First-principles data

| crystal | method | result |
|---|---|---|
| 10^20.48 cm⁻³ Ga-doped germanium grown at a temperature of 900 °C | HSE (25% exact exchange in Si, 33% in Ge) defect energies with mass action | log10 of the holes per cm³ 20.48 |
| 10^20.7 cm⁻³ Al-doped 4H-SiC from growth at 2200 °C and anion share 1 | Our DFT code (r²SCAN) | log10 of the holes per cm³ 20.70; supersaturation 0.0489 eV |
| niobium-doped WS2 with a dopant concentration of 10^20.7 cm⁻³, grown at 1100 °C and anion share 0.65 | HSE06 defect energies with mass action | log10 of the holes per cm³ 20.70; log10 of the solubility per cm³ 20.56; supersaturation 0.0991 eV |
| zinc-doped GaSe with a dopant concentration of 10^17.9 cm⁻³, grown at 900 °C and anion share 1 | Our DFT code (r²SCAN) | log10 of the holes per cm³ 17.22; supersaturation -0.211 eV |
| potassium-doped SnSe with a dopant concentration of 10^16 cm⁻³, grown at 320 °C and anion share 1 | HSE (33% exact exchange) defect energies in mass action | log10 of the holes per cm³ 18.06; supersaturation 0.0398 eV |
| magnesium-doped GaAs with a dopant concentration of 10^16.62 cm⁻³, grown at 600 °C and anion share 0.25 | HSE (33% exact exchange) defect energies in mass action | log10 of the holes per cm³ 16.61; supersaturation -0.396 eV |
| GaAs grown in a hydrogen ambient (10^−1 bar, 720 °C, anion share 0) with Zn at a doping level of 10^19.3 cm⁻³ and given a post-growth anneal at 550 °C | VASP (PBEsol) | log10 of the holes per cm³ 19.30; log10 of the compensating charge per cm³ 12.47; supersaturation -0.263 eV |
| tantalum-doped MoS2 with a dopant concentration of 10^16.65 cm⁻³, grown at 400 °C and anion share 0 | VASP (PBEsol with hybrid band edges) | log10 of the holes per cm³ 16.09; log10 of the solubility per cm³ 20.28; supersaturation -0.820 eV |
| phosphorus-doped ZnTe with a dopant concentration of 10^16.6 cm⁻³, grown at 700 °C and anion share 1 | VASP (PBEsol) | log10 of the holes per cm³ 18.79; acceptor level 0.0447 eV; log10 of the compensating charge per cm³ 12.33; supersaturation -0.506 eV |
| SnO, doped with 10^17 cm⁻³ Li, grown at 400 °C with anion share 1 | Our DFT code (r²SCAN) | log10 of the holes per cm³ 19.35; acceptor level 0.0606 eV; supersaturation -0.414 eV |
| beryllium-doped GaAs with a dopant concentration of 10^18.85 cm⁻³, grown at 750 °C and anion share 0.52 | VASP (PBEsol) | log10 of the holes per cm³ 18.85; log10 of the compensating charge per cm³ 13.4; log10 of the solubility per cm³ 20.66; supersaturation -0.811 eV |
| zinc-doped GaSb with a dopant concentration of 10^19.6 cm⁻³, grown at 700 °C and anion share 0.4 | HSE (33% exact exchange) defect energies in mass action | log10 of the holes per cm³ 19.60; log10 of the compensating charge per cm³ 14.02; log10 of the solubility per cm³ 20.44; supersaturation -0.461 eV |
| copper-doped ZnTe with a dopant concentration of 10^17.05 cm⁻³, grown at 720 °C and anion share 1 | VASP (PBEsol with hybrid band edges) | log10 of the holes per cm³ 17.01; acceptor level 0.109 eV; log10 of the compensating charge per cm³ 13.59; supersaturation -0.779 eV |
| cubic BN, doped with 10^18 cm⁻³ Be, grown at 1700 °C with anion share 1 | Our DFT code (r²SCAN) | log10 of the holes per cm³ 17.38; acceptor level 0.174 eV; supersaturation -1.40 eV |
| B-doped diamond (C) with N_B = 10^18.65 cm⁻³ and T_growth = 1700 °C | VASP (PBEsol with hybrid band edges) | log10 of the holes per cm³ 16.26; log10 of the solubility per cm³ 19.76; supersaturation -0.761 eV |
| silver-doped SnSe with a dopant concentration of 10^19.6 cm⁻³, grown at 450 °C and anion share 1 | VASP (PBEsol with hybrid band edges) | log10 of the holes per cm³ 19.56; acceptor level 0.00916 eV; supersaturation 0.154 eV |